Task: estimate the LDA result for BiSeBr (No. 186).
Answer: G_Hill 14.11 GPa, Young's modulus (Voigt–Reuss–Hill average) 36.08 GPa, stiffness matrix element C11 58.15 GPa, stiffness matrix element C12 23.30 GPa and stiffness matrix element C13 16.09 GPa